Simulation summary

With DFT (PBEsol), we obtain for Sr2Mg2ZnGa3Si4 (Cm) a lowest zone-center optical phonon frequency (negative if imaginary) of 81.01 cm-1.
With HSE06 hybrid DFT, we obtain for rhombohedral Zr2OsCo (R-3m) (under biaxial strain of +1.5% in the (110) plane) (remark: not the ground state) an average DOS within approximately ±0.4 eV of the Fermi level of 0.408 states/eV per atom, a largest atomic spin magnetic moment of 1.892 Bohr magnetons, a strain energy per atom of 7.074 meV/atom and a mean in-plane normal stress in the tension-positive convention of 4.221 GPa.
With r2SCAN meta-GGA, we obtain for Cs2Rb2AgAuP2 (C2) an electron band mass of 0.47 m₀.
Calculations on orthorhombic TaNb2P3 (Immm) (under 3 GPa) with r2SCAN meta-GGA yield a V/N of 16 A^3/atom.
With DFT (PBEsol), we obtain for tetragonal TaPd6Sb (P4/mmm) an average DOS within approximately ±0.2 eV of the Fermi level of 0.588 states/eV per atom, a modulus of rigidity (Hill average) of 66.49 GPa, a Hill Young's modulus EH of 179.0 GPa, an elastic modulus C11 of 276.8 GPa, an elastic modulus C12 of 161.2 GPa and an elastic modulus C13 of 153.6 GPa.
Calculations on YNi2P2 (Fddd) with DFT (PBEsol) yield an average DOS within approximately ±0.2 eV of the Fermi level of 0.351 states/eV per atom.
With DFT (PBEsol), we obtain for monoclinic Ni2AuAl5 (P2) a V/N of 14 A^3/atom.
Calculations on orthorhombic Sc2CoRh3Sn2 (Fmmm) (+3% uniaxial deformation along [100]) with r2SCAN+rVV10 yield an average DOS within approximately ±0.2 eV of the Fermi level of 0.488 states/eV per atom, a strain energy per atom of 4.881 meV/atom and a uniaxial stress (tension positive) of 3.704 GPa.